Computed values

MEAM (force field) predicts that Co2 Fe1 Mn1 Ni4 (space group No. 25) (+1% biaxial (010) strain at constant perpendicular cell length) has an energy relative to the unstrained cell of 2.843 meV/atom and a mean in-plane stress, positive in tension of 3.942 GPa.
DFT-r2SCAN predicts that Br1 Cl1 N2 Th2 (space group No. 11) (+3% biaxial (001) strain at constant perpendicular cell length) has an energy relative to the unstrained cell of 16.98 meV/atom and a mean in-plane stress, positive in tension of 3.987 GPa.